At the r²SCAN+rVV10 level, Ba2Bi3 [P4/mbm] shows a real permittivity ε′ at 633 nm of -0.80 and an optical dielectric constant (imaginary part, 633 nm) of 13. At the r²SCAN level, cubic Ca3Ru4Ga4 [No. 217] shows a real permittivity ε′ at 633 nm of -7.2 and an optical dielectric constant (imaginary part, 633 nm) of 13.